Calculated properties

crystal & system & method & remark & result \\
\hline
H-terminated Si(111) (one H per surface Si atom) & one impact of a neutral 25 eV Ar atom, perpendicular incidence, path 1.72 Å from H lying 1.5 Å above the top and 1.72 Å from Si lying at the top itself, slab temperature 0 K, depths referenced to the highest host atom, positive downward & r2SCAN molecular dynamics & one trajectory, not a mean & gain in potential energy (at 1.2 fs) -0.01 eV; gain in potential energy (at 7.1 fs) 0.09 eV; gain in potential energy (at 13 fs) 0.49 eV; gain in potential energy (at 19 fs) 1.29 eV; gain in potential energy (at 25.1 fs) 3.25 eV; gain in potential energy (at 31.4 fs) 6.99 eV \\
fluorinated monoclinic HfO2(-111), with 18.3 F per nm², after 4.6 exchanges per nm² of O for 2 F & one impact of a neutral 25 eV Ar atom, incident along the normal, on a line that passes 0.85 Å from F 2.1 Å below the top and 1.61 Å from Hf 2.9 Å below the top, slab at 0 K, depths below the host's highest atom, negative above it & r2SCAN molecular dynamics & the total energy wasn't well conserved; one trajectory, not a mean & gain in potential energy (at 1.2 fs) -0.03 eV; gain in potential energy (at 7.1 fs) -0.04 eV; gain in potential energy (at 13 fs) -0.03 eV; gain in potential energy (at 18.9 fs) 0.16 eV; gain in potential energy (at 24.8 fs) 1.20 eV; gain in potential energy (at 30.9 fs) 5.16 eV \\